First-principles data

MgLa2HfO6 (#14) by HSE06 hybrid DFT => unit-cell parameter a 5.645 Å, b-axis length 5.769 Å, length of lattice vector c 9.820 Å, β (conventional cell) 124.8 degrees
PdTe2 (palladium ditelluride) (#62) by r2SCAN meta-GGA => unit-cell parameter a 14.14 Å, b-axis length 4.075 Å, length of lattice vector c 5.284 Å